Computed values

HSE06 predicts that Al (No. 139) has an average DOS within approximately ±0.4 eV of the Fermi level of 0.342 states/eV per atom.